crystal & symmetry & case & functional & remark & result \\
\hline
the reaction SiCl4* → SiCl3* + Cl* on Ni/Si-terminated NiSi(111) precovered with 1.9 Me-amd per nm² & - & 1.54 nm² cell, Me-amd: N,N'-dimethylacetamidinate & optB88-vdW//rev-vdW-DF2 & the same calculation in rev-vdW-DF2 missed its lab check on clean surfaces' barriers; the search may have missed a lower arrangement of the layer; the saddle is mainly another motion than the bond's breaking & activation energy from the adsorbed reactant 0.59 eV; E$_{a}$,app (from the gas-phase reactant) -0.13 eV \\
Si & - & substitutional selenium impurity paired with a substitutional tin impurity, charge +1, spin 1/2, about C3v symmetry, nucleus: Si with 4 Si at 2.36 Å, 5.81 Å from the atom with the most spin, mean of 6 alike & r2SCAN on HSE06 geometries & probably depends on the cell's size; the isotropic part lacks core polarization & isotropic hyperfine constant a(²⁹Si) -16.3 MHz; anisotropic part b of the silicon-29 hyperfine interaction (where A∥ = a + 2b) -0.54 MHz \\
conversion of adsorbed Ir(acac)3 and adsorbed atomic oxygen into adsorbed Ir(CH$_{3}$C(O)CHC(CH$_{2}$)O)(acac)2 and adsorbed OH on Ir(100) & - & acac: acetylacetonate & rev-vdW-DF2 & the barrier may be too low, as DFT didn't follow the whole path & transition-state C–H bond length for the bond being broken 1.56 angstrom; hydrogen-oxygen distance in the activated complex (bond being formed) 1.09 angstrom; TS imaginary mode frequency with a frozen slab (absolute value) 368 cm-1; net Bader charge of the adsorbate at the transition state -1.03 e; zero-point energy correction to the forward activation energy -0.11 eV \\
interstitial O in amorphous In2O3 & - & mean over sites & HSE06 (relaxed in HSE06) & a learned potential made the glass; not checked against measurements; it may sooner change its charge at most sites; a lower hop is often missed & lowest single-hop barrier (charge 0, the O-O bond passes to another pair of O) 1.36 eV \\
amorphous In-Ga-Zn oxide (In:Ga:Zn = 3:1:1) & - & O atom (bonded to 4 In; 3.52 Å from the defect) at interstitial H (charge -1; as H on metal; nearest metals Zn at 1.9 Å, In at 1.9 Å, In at 2.1 Å, In at 3.1 Å and In at 3.2 Å) & LAK on r2SCAN geometries & such values missed their lab check; a learned potential made the glass; usually not the lowest form at this charge; includes a lasting rearrangement of the glass & ¹⁷O quadrupole coupling constant (C_Q) 2.32 MHz \\
free-standing (111) slab of monoclinic (P21/c) HfO$_{2}$ with 5 cation layers & - & both surfaces substituted, each with 1 × (3 O → 2 N) per 49 Å² & r2SCAN+rVV10 & not checked against measurements & surface stress along the 7.26 Å cell edge (tensile positive) 6.32 N/m; tension-positive surface stress at right angles to the cell's 7.26 Å side 1.46 N/m \\
RuSi & No. 221 & scandium atom occupying a ruthenium lattice site & DFT (r2SCAN) & - & QTAIM atomic charge q(Sc) 1.40 e; atomic magnetic moment of scandium 0 Bohr magnetons; relaxation volume ΔV$_{rel}$ 9.1 Å3; minimum Sc-Si distance 2.64 angstrom; minimum Sc-Ru distance 2.90 angstrom \\
alpha-Al$_{2}$O$_{3}$ & - & hafnium atom occupying an aluminum lattice site paired with a missing oxygen atom, charge -1, spin 1, about C1 symmetry, nucleus: Hf with 5 O at 2.09 to 2.40 Å, part of the defect and with the most spin & hybrid DFT (HSE06) & the ground state is unsure & spin-up minus spin-down electron count in the atom's Voronoi cell 0.970 electrons; s-orbital spin population in the atom's PAW sphere 0.006 electrons; l = 1 component of the spin population in the atom's PAW sphere 0.022 electrons; d contribution to the site's PAW-sphere spin magnetisation 0.757 electrons \\
the gas-phase ligand exchange InF3 + SiH(CH3)3 → InHF2 + SiF(CH3)3 & - & - & PW6B95-D3(BJ)//ωB97X-D3(BJ) & not checked against measurements & 298 K reaction enthalpy -139.4 kJ/mol \\
reaction Co(iPr-amd)2* → Co(iPr-amd)* + iPr-amd* on Si-terminated CoSi2(111) precovered with 4.0 CH3 per nm² & - & 1.49 nm² cell, iPr-amd: N,N'-diisopropylacetamidinate & RPBE//rev-vdW-DF2 & the surface itself rearranges; the program warned about an electronic state; a lower path may have been missed; DFT didn't follow the whole path; may be bound too weakly, as this method favours another spin; the reactant is unbound in this method, so this means little & activation energy from the adsorbed reactant 4.27 eV \\
AlN & - & potassium atom occupying an aluminum lattice site, net magnetization 0 μB (q = +2), 1 μB (q = +1) & HSE06 + one-dimensional multiphonon theory & the spin is unsure; may be a broken-symmetry spin state; the carrier changes its orbital on the way; such values missed their lab check badly, and real capture can be far faster & σ$_{p}$(T = 300 K) for direct multiphonon capture of a hole at a defect of charge +1 5.2e-18 cm²; σ$_{p}$(T = 150 K) for direct multiphonon capture of a hole at a defect of charge +1 7.1e-19 cm²; σ$_{p}$(T = 450 K) for direct multiphonon capture of a hole at a defect of charge +1 1.2e-17 cm²; C$_{p}$ (300 K, direct multiphonon capture, defect charge q = +1 before capture) 4.9e-11 cm³/s; E$_{a}$ of the hole-capture cross-section σ$_{p}$(T) around 300 K (initial charge state q = +1) 0.06 eV \\
a shorted capacitor of polar (Pca21) Hf0.5Zr0.5O2 (001) on Ti-ended TiN(111) and under Mo(110) & - & 8 cation planes thick, ordered alloy, rock-salt TiN and bcc Mo strained to fit the film, abrupt single-domain model, polarization counted from cubic fluorite, polarized toward the top interface & HSE06 band edges on the r2SCAN+rVV10 line-up & this method missed its lab check & conduction-band offset from the electrode Fermi level (P away from the interface) 1.44 eV; electron injection barrier at the electrode to which the polarization points 2.05 eV; hole Schottky barrier height with polarization pointing away from the interface 4.33 eV; φ$_{Bp}$ at the interface where P points from the film into the electrode 3.73 eV \\
reaction producing Al(OH)$_{2}$(NH$_{2}$)(H$_{2}$O) plus AlF$_{3}$(H$_{2}$O) from Al(OH)$_{2}$(NHAlF$_{2}$(H$_{2}$O))(H$_{2}$O) and HF in aqueous medium & - & purely implicit solvation in pure water, undissociated molecules at 1 M & ωB97M-V/SMD//B3LYP-D4 & checked against only a few measurements; the continuum hydrates HF too weakly & free-energy change ΔG from reactants to products at 25 °C -82.9 kJ/mol; electronic energy change of the reaction -71.7 kJ/mol \\
reaction [Fe(C$_{3}$H$_{4}$N$_{2}$)$_{2}$(H$_{2}$O)$_{4}$]³⁺ ⇌ [Fe(C$_{3}$H$_{4}$N$_{2}$)$_{2}$(OH)(H$_{2}$O)$_{3}$]²⁺ + H⁺ in aqueous solution & - & ligand, in any protonation state: pyrazole & ωB97M-V/SMD//B3LYP-D4 with 12 explicit outer waters & this method missed its lab check; the method's mean absolute error on like measurements is 1.6 log units & −log₁₀ K$_{a}$ (T = 25 °C) 0.8; standard reaction free energy ΔG° at 25 °C 4.5 kJ/mol \\
the reaction Ru(CO)5* → Ru(CO)4* + CO* on Al-terminated RuAl(100) precovered with 5.0 C2H5 per nm² & - & 1.61 nm² cell & harmonic transition-state theory on rev-vdW-DF2 & this method missed its lab check on clean surfaces' barriers; may be too fast, as any rise to the separated fragments isn't counted & base-10 logarithm of the forward reaction rate constant in s⁻¹ at 200 °C 0.2; base-10 logarithm of the forward reaction rate constant in s⁻¹ at 300 °C 2.4; base-10 logarithm of the forward reaction rate constant in s⁻¹ at 400 °C 4.0; log10 of the reactive sticking coefficient at 300 °C, neglecting site blocking by the layer -12.6 \\
TiSi & No. 62 & one I atom captured by the Ti monovacancy, nearest neighbours of I: 6 Si, 4 Ti, off-lattice Si, with vacancy formation, I from HI → H$_{2}$ release, extracted Ti to elemental Ti & r2SCAN+rVV10 on rescaled r2SCAN geometries & not checked against measurements & dissolution energy neglecting zero-point vibrations 6.15 eV; solution energy with zero-point vibrational energy (ZPVE) evaluated at the r2SCAN level 6.17 eV \\
cubic Y2O3 & Ia-3 & F on O's site next to Si on Y's site, charge -1, C1 symmetry, local vibrational mode: the 2nd highest of 2, mainly a stretch of O-Si & DFT (r2SCAN) & - & normalized kinetic energy distribution (KED) weight in the mode for a neighboring O atom 1.72 Å away from the defect's Si 0.63; KE(defect Si)/KE(mode) 0.26; normalized kinetic energy distribution (KED) weight in the mode for a neighboring O atom 1.71 Å away from the defect's Si 0.02; tilt of the defect Si atom's oscillation direction away from ⟨110⟩ 19 degrees \\
hydroxylated anatase TiO$_{2}$(001) surface (4.7 terminal OH/nm²) & - & C atom (in C11H24N3Zr; bonded to H, 2 C and Zr; one of 5 alike) of reacted ZrCp(NMe2)3 (turned into C11H24N3Zr (with H from the slab, on O)), adsorbate coverage of 0.78 per nm² & HSE06 ΔSCF on r2SCAN+rVV10 geometries & its lab check passed, but had no case like this; the real surface's full reconstruction is left out; other products may be lower & C 1s BE (vs. E$_{vac}$ of the adsorbate-free surface, one-point calibration to experiment) 289.82 eV \\
GaP & - & oxygen atom occupying a phosphorus lattice site paired with a missing gallium atom, charge -1, spin 1/2, about C1 symmetry, nucleus: O with 3 Ga at 1.99 Å, part of the defect, 4.23 Å from the atom with the most spin & hybrid DFT (HSE06) & - & ¹⁷O Fermi contact term 0.28 MHz; anisotropic part b of the ¹⁷O hyperfine interaction (A∥ = a$_{iso}$ + 2b) -0.20 MHz; ¹⁷O C$_{Q}$ 7.59 MHz; asymmetry of the EFG tensor 0.03; spin-up minus spin-down electron count in the atom's Voronoi cell 0.001 electrons; l = 1 component of the spin population in the atom's PAW sphere 0.001 electrons \\
beta-Si3N4 & P63/m & Re on Si's site, charge +1, spin 1, about Cs symmetry, nucleus: Si with 4 N at 1.73 to 1.76 Å, 3.25 Å from the atom with the most spin, mean of 2 alike & DD-PBE0 on HSE06 geometries & the isotropic part lacks core polarization & isotropic hyperfine constant a(²⁹Si) -14.9 MHz; anisotropic part b of the silicon-29 hyperfine interaction (where A∥ = a + 2b) -1.37 MHz \\
reactant complex of the gas-phase reaction Mo(MeCp)(CO)(NO) + Si(CH3)(OSiH3)3 → Mo(Si(OSiH3)3)(MeCp)(CH3)(CO)(NO) & - & singlet; second reactant: a molecular model of a methyl; surface modeled: a low-k organosilicate & ωB97X-D3(BJ) & - & Si–C distance (bond broken in the reaction) 1.84 angstrom; Si-C Mayer bond order (bond broken by the reaction) 1.24; molybdenum–silicon distance for the bond that the reaction forms 4.37 angstrom; Mo-Si Mayer bond order (bond formed by the reaction) 0.00; molybdenum–carbon distance for the bond that the reaction forms 6.03 angstrom; Mo-C Mayer bond order (bond formed by the reaction) 0.00 \\
C & No. 227 & substitutional arsenic impurity paired with a native carbon interstitial, charge -1, Cs symmetry, local vibrational mode: the highest of 5 found about its light atoms, mainly a stretch of C-C & PBEsol at r2SCAN's lattice & the defect has a further local mode, which wasn't calculated & harmonic wavenumber 1825 cm-1 \\
amorphous InGaZnO4 & - & In atom (bonded to 4 O and 1 H; to 5 O without the defect; 1.85 Å from the defect) at an O vacancy holding one H (charge -1; as H on metal; the missing O was bonded to 2 In, 1 Ga and 1 Zn; nearest metals In at 1.8 Å, Zn at 1.9 Å, Ga at 2.3 Å, In at 2.6 Å and Zn at 3.0 Å) & LAK on r2SCAN geometries & such values missed their lab check, which had only other elements; a learned potential made the glass; it may ionize in a larger cell; metals trap two of the electrons, and in HSE06 such forms are almost never as stable as charge +1; the sign means little, as η is near 1 & ¹¹⁵In quadrupole coupling C_Q (eQV_zz/h) 197 MHz \\
bare (001) surface of C54-TiSi$_{2}$ & - & surface Ti atom (bonded to 8 Si, and to 5 C of the adsorbate; 0.4 Å above the adsorbate-free surface's top heavy atom) beside intact adsorbed HfCp(NMe2)3, adsorbate coverage of 0.64 per nm² & PBEsol ΔSCF on r2SCAN+rVV10 geometries & its lab check passed, but had no case like this; the thin slab distorts; the surface is metastable, as it has a lower form; partly dissociated, with a bond stretched by over 18%; at best metastable, as a reacted form is lower & binding energy offset of the titanium 2p3/2 photoemission peak from the substrate's own peak 0.87 eV \\